DFT results

BaSrB2O5 in I4/mcm by DFT-r2SCAN -> net spin moment 0.00 Bohr magnetons per atom
MnNiAs in F-43m by DFT-r2SCAN -> theoretical energy gap 0.00 eV
Ni2B in I4/mcm by DFT-r2SCAN -> E_f -0.29 eV atom⁻¹ [experimental value: formation enthalpy = -63.8 kJ/mol (tetragonal, 298 K)]
Mg2NiCo2Se5 in P-4m2 by DFT-r2SCAN -> E_f -0.71 eV atom⁻¹
anti-K2NiF4-type Ba4Sb2O by r2SCAN+rVV10 -> ε_misfit on Si(001) (best match with symmetry retained) 3.6 %, minimum coincidence cell area A_min on Si(001) (misfit ≤ 2%) 133 Å², ε_misfit on Si(001) (best simple lattice match) 3.6 %
Ruddlesden-Popper Ba2ZrO4 by DFT-r2SCAN -> net spin moment 0.00 Bohr magnetons per atom
L21 Fe2TiSn by DFT-r2SCAN -> maximum atomic magnetic moment μ_max 2.19 Bohr magnetons, magnetization 0.00 T, absolute DOS spin polarization at EF 0.0 %
MnCo4Be in P4/nmm by DFT-r2SCAN -> volume per atom 10.6 Å³/atom
NaFeO2 in I-42d by DFT-r2SCAN -> theoretical energy gap 2.63 eV
Co5Si2 in R-3m by DFT-r2SCAN -> E_f -0.27 eV atom⁻¹
Li2MgF4 in Imma by DFT-HSE06 -> theoretical direct gap Eg^dir 9.89 eV
Mn5Ni2GaSn in P3m1 by DFT-r2SCAN -> volume per atom 14.1 Å³/atom
Nd2Cr9O10 in P-42m by DFT-r2SCAN -> theoretical density 5.76 g/cm3, ΔE vs. competing phases 235 meV atom⁻¹
scacchite (MnCl2) in R-3m by r2SCAN+U+rVV10 -> minimum matching area on ZnO(0001) within 2% lattice mismatch 90 Å², strain ε at the optimal simple lattice match with ZnO(0001) 6.1 %
BaSrAlO2(BO3) in P4bm by DFT-r2SCAN -> E_f -3.04 eV atom⁻¹
CoFeO3 in R3c by r2SCAN+U -> maximum atomic magnetic moment μ_max 3.89 Bohr magnetons, magnetization 0.00 T, magnetic energy difference ΔE = E_other − EFM (lowest-energy other order) -141 meV per magnetic atom